Calculations on WCr$_{15}$Ca$_{16}$O$_{48}$ in P-1 with r2SCAN+U yield a magnetic moment per atom of 0.15 μB/atom.
Calculations on Lu2Ni2Hg in Cmmm with r²SCAN yield a magnetic moment per atom of 0.00 μB/atom.
With r2SCANh, we obtain for Ag4In3Al(SeO4)8 in C2/m a magnetic moment per atom of 0.00 μB/atom.
With r²SCAN, we obtain for GaIrEr in Pnma (remark: 4f moments left out) a magnetic moment per atom of 0.00 μB/atom.